Calculated properties

Ca4CuNi [Pmn21, orthorhombic] by GGA-PBEsol → average volume per atom 28.4 Å³/atom